r2SCAN+U run on YCoMnF7 [Pnma] finished: net moment = 0.20 μB/atom
r2SCAN+rVV10 run on GeW2S6 [C2/m] finished: energy of formation = -0.60 eV/atom
DFT-r2SCAN run on Ga4Co2Mn [P4/mmm] finished: density = 8.04 g/cm³, cohesive energy = 3.59 eV/atom, states at Fermi level = 0.335 per eV per atom
DFT-r2SCAN run on NiCrGd2Si4 (105) surface [Pmmn] finished: work function = 4.02 eV
DFT-r2SCAN run on BaSrHf2N4 [P4mm] finished: density = 7.66 g/cm³, energy above competing phases = 10 meV/atom, cohesive energy = 6.05 eV/atom
DFT-r2SCAN run on RhFeYGe2 [P4/nmm] finished: shear modulus = 56 GPa, Young's modulus = 147 GPa
DFT-r2SCAN run on NaK6CsGe6Si2 [Pa-3] finished: density = 2.78 g/cm³, energy above competing phases = -11 meV/atom, cohesive energy = 2.74 eV/atom
r2SCAN+rVV10 run on La2SbTe2 (130) surface [Ibam] finished: work function = 3.88 eV
DFT-r2SCAN run on Co3CrP2 [P21/m] finished: density = 7.27 g/cm³, energy above competing phases = -8 meV/atom, cohesive energy = 4.59 eV/atom, states at Fermi level = 0.14 per eV per atom
r2SCAN+U run on FeSbO4 [Pnc2] finished: bulk modulus = 203 GPa
DFT-r2SCAN run on Al3MnCa2 (310) surface [P4332] finished: surface energy = 0.98 J/m2
r2SCAN+rVV10 run on Mn2CoS3 [Pmmn] finished: density = 4.14 g/cm³, energy above competing phases = 158 meV/atom, cohesive energy = 4.27 eV/atom, states at Fermi level = 0.33 per eV per atom